Computed values

| compound | space group | system | method | distance from the S atom to its nearest neighbour, Al (charge -1) [Å] | displacement of the S atom from the lattice site (charge -1) [Å] |
|---|---|---|---|---|---|
| InAl3As4 | P-43m | S on As's site, an ordered alloy | DFT-r2SCAN | 2.28 | 0.61 |